Computed values

Within PET-OMat-S (machine-learned potential), monoclinic S3SeSn6Te2 in C2/m (remark: without LO-TO splitting) is found to have a highest phonon wavenumber at q = 0 (without LO–TO splitting) of 163 cm⁻¹.
tetragonal Cs2FNbO3 in I4mm was studied in r²SCAN (remark: without LO-TO splitting), where its highest phonon wavenumber at q = 0 (without LO–TO splitting) equals 804 cm⁻¹.